1. B₃Ta₄ (Cmcm), treated as non-magnetic: r²SCAN formation energy -0.76 eV/atom
2. AlCuO₆Sn₂ (Pc): r2SCAN+rVV10 formation energy -2.01 eV/atom
3. VCr2AlC2 (P63/mmc): r²SCAN formation energy -0.30 eV/atom
4. ClCuTe₂ (P2₁/c): r²SCAN formation energy -0.36 eV/atom